crystal & space group & case & functional & remark & result \\
\hline
cubic ZnS (F-43m) with Cl on 6.25% of the S sites (1.6×10²¹ cm⁻³) & - & periodic array of neutral dopants, at the undoped r2SCAN lattice, no spin-orbit coupling & HSE06 on r2SCAN geometries & not checked against measurements & ΔE$_V$ on doping (host-core aligned) -0.129 eV; Bloch character retained by the valence band edge 94 %; Cl contribution to the valence band maximum 1.4 %; doping-induced conduction band edge shift (aligned at the host cores) -0.288 eV; CBM spectral weight 99 %; chlorine character of the conduction band edge 2.9 % \\
low-density amorphous SiO$_2$ with a single Rh interstitial & - & in the 0 charge state, mean over the most stable site of each cell & DFT-r2SCAN & the glass is a bond-switching model & electrons lost by Rh according to Bader charge analysis -0.01 e; net spin magnetization 1 μ_B \\
Si0.5Ge0.5(100), with OH on each dimer's Si and H on its Ge, on alternate sides of the row & - & C atom (in C4F6; bonded to 2 F and C) of reacted hexafluorobutadiene (inserted into a surface Ge-Si bond), coverage 0.82 per nm² & r2SCAN+rVV10 & one random arrangement of the alloy; other products may be lower & r(C-F) 1.31 Å; carbon–carbon bond length 1.33 Å; z coordinate relative to the highest non-hydrogen atom of the slab without adsorbate 2.5 Å \\
K interstitial in a-Ta$_{40}$W$_{35}$Si$_{25}$ & - & optimized from starting points in the largest free-volume pockets, avg. over sites & RPBE on r2SCAN geometries & the same calculation in r2SCAN missed its lab check; a learned potential made the glass; single hops understate the barrier to diffusion & smallest single-jump activation barrier 1.74 eV; transition-state solution energy for the easiest hop, relative to bulk potassium 7.85 eV \\
the gas-phase dissociation Hf(allyl)(NMe2)3 → Hf(allyl)(NMe2)2 + NMe2 & - & - & PBE0-D3(BJ)//ωB97X-D3(BJ) & not checked against measurements & BDE at 0 K 3.34 eV \\
In-Ga-Zn oxide (amorphous, 1:3:6 metal atomic ratio) & - & O atom (bonded to 2 Ga and 2 Zn; 3.87 Å from the defect) at an O vacancy holding one H (charge +1; as H on metal; the missing O was bonded to 1 Ga and 2 Zn; nearest metals Zn at 1.8 Å, Ga at 1.8 Å, Ga at 2.8 Å, Zn at 2.9 Å and Zn at 3.4 Å) & HSE06 on r2SCAN geometries & such values missed their lab check; a learned potential made the glass & electric quadrupole coupling constant C_Q of the O-17 nucleus -2.65 MHz \\
amorphous Ga-Zn oxide (Ga:Zn = 5:1) & - & Ga atom (bonded to 4 O; 3.48 Å from the defect) at an O vacancy holding one H (charge -1; as H on metal; the missing O was bonded to 3 Ga; nearest metals Ga at 1.6 Å, Ga at 1.7 Å, Ga at 2.2 Å, Ga at 3.2 Å and Ga at 3.3 Å) & DFT-r2SCAN & not checked against measurements; a learned potential made the glass; metals trap two of the electrons; without the cell's charged background, about 0.2 eV higher per unit of positive charge; with the core hole its sign may differ & initial-state Ga 1s core-level binding energy shift relative to the Ga average in the defect-free film 0.16 eV; ΔE$_B$(Ga 1s, initial state) with respect to the same site in the defect-free cell -0.09 eV \\
beta-Ga2O3 & C2/m & Al on Ga's site next to Ge on Ga's site, charge +1, on the Ga site with 6 O at 1.94 to 2.07 Å and the Ga site with 4 O at 1.84 to 1.87 Å, atom: O with 1 Ge at 1.77 Å, 1 Al at 1.96 Å and 1 Ga at 2.03 Å, 1.8 Å from the defect & r2SCAN ΔSCF & such values missed their lab check & ΔE$_B$(O 1s) relative to the same site in the perfect lattice 1.08 eV; O 1s core-level binding energy shift relative to the average over O sites in the perfect crystal 0.86 eV; initial-state contribution to the O 1s core-level shift relative to the same site in the perfect crystal 0.95 eV; final-state term of the O 1s CLS (referenced to the equivalent site in the defect-free bulk) 0.13 eV \\
PF$_3$ adsorbed on tetragonal MoSi$_2$(110) with mixed Mo/Si termination & - & - & rev-vdW-DF2 & - & smallest bond length between P of the adsorbate and Mo of the surface 2.35 Å; F–P bond length in the adsorbate 1.59 Å \\
Ir & Fm-3m & complex of two manganese atoms replacing two iridium atoms, separated by 2.73 Å in a supercell with 108 lattice sites, nominal site-to-site distance 2.72 Å, 4 host atoms adjacent to both, local moments oppositely aligned & DFT-r2SCAN & not checked against measurements & energy of another magnetic state above this one, with parallel moments 0.084 eV \\
RhSi & Pnma & silver dopant on a silicon site ($\mathrm{Ag_{Si}}$), chemical potentials bounded by the elemental phases or spontaneous vacancy formation, competing compounds not considered & DFT-r2SCAN & not checked against measurements & solution energy of Ag under Rh-rich conditions, relative to bulk Ag 1.78 eV; solution energy of Ag under Si-rich conditions, relative to bulk Ag 3.48 eV \\
a free-standing (101) film of 6 cation layers cut from tetragonal (P42/nmc) HfO2 & - & indexed on a 3.6 × 3.6 × 5.2 Å cell, with 2 H2O taken up on each face, doped with 1 Al for Hf and 1 interstitial H per 45 Å² cell, dopants in the middle layers & PBEsol on r2SCAN+rVV10 geometries & not checked against measurements; the doped film is only metastable & Al solution energy with α-Al2O3 and H$_2$O as reactants and monoclinic HfO$_2$ as product 0.825 eV per Al \\
chlorinated monoclinic HfO2(-111), with 2.3 terminal Cl and 6.9 bridging Cl per nm² & - & one impact of a neutral 15 eV Ar atom, incident along the normal, aimed at a point 0.1 Å from the highest Hf atom, on a line that passes 0.10 Å from Hf at the top and 1.27 Å from O 1.5 Å below the top, slab at 0 K, depths below the host's highest atom, negative above it & r2SCAN molecular dynamics & one trajectory, not a mean & instantaneous separation r between the projectile and its nearest neighbour at 1.3 fs 3.72 Å; instantaneous separation r between the projectile and its nearest neighbour at 8.9 fs 3.20 Å; instantaneous separation r between the projectile and its nearest neighbour at 16.6 fs 2.74 Å; instantaneous separation r between the projectile and its nearest neighbour at 24.3 fs 2.40 Å; instantaneous separation r between the projectile and its nearest neighbour at 34.3 fs 2.19 Å; instantaneous separation r between the projectile and its nearest neighbour at 44.2 fs 1.84 Å \\
interstitial H near the interface of amorphous La2O3 on amorphous SiO2 & - & 3.5 Å into the amorphous SiO2 from interface 2, bonded to 1 O at charge +1, bonded to 1 Si at charge -1 & DFT-HSE06 & one site in one model; a metastable level; its depth differs with its charge; this method missed its lab check & Fermi level above the amorphous La$_2$O$_3$ VBM at which charge states 0 and -1 have equal formation energy 1.70 eV; E$_C$ − E$_t$ (0/-1, a-La$_2$O$_3$) 3.03 eV; Fermi level above the amorphous SiO$_2$ VBM at which charge states 0 and -1 have equal formation energy 3.89 eV; E$_C$ − E$_t$ (0/-1, a-SiO$_2$) 3.58 eV \\
a-In$_2$O$_3$ & - & O atom (bonded to 4 In; 3.01 Å from the defect) at interstitial H (charge -1; as H on metal; nearest metals In at 1.9 Å, In at 2.0 Å, In at 2.8 Å, In at 3.3 Å and In at 3.6 Å) & DFT-r2SCAN & such values missed their lab check; a learned potential made the glass; usually not the lowest form at this charge & electric quadrupole coupling constant C_Q of the O-17 nucleus 2.51 MHz; electric-field-gradient (EFG) asymmetry η 0.72 \\
clean β-Si$_3$N$_4$(10-10) surface & - & C atom (bonded to O, and to 2 N of the surface) of intact adsorbed CO, coverage 0.76 × 10¹⁴ cm⁻² & r2SCAN+rVV10 & a bond of the surface opens & r(C-O) 1.19 Å; adsorbate–substrate bond distance d(C–N) 1.44 Å; z coordinate relative to the highest non-hydrogen atom of the slab without adsorbate 0.8 Å \\